Computed values

| Formula | Space group | System | Functional | Formation energy in the -4 charge state with the Fermi level at the valence band maximum [eV] | Formation energy in the -6 charge state with the Fermi level at the valence band maximum [eV] |
|---|---|---|---|---|---|
| Bi2Mo3O12 | P21/c | Mo vacancy, site 4e at 0.26 0.13 0.8, in the growth that favours it most | r2SCAN with HSE06 band edges | 13.85 | 18.93 |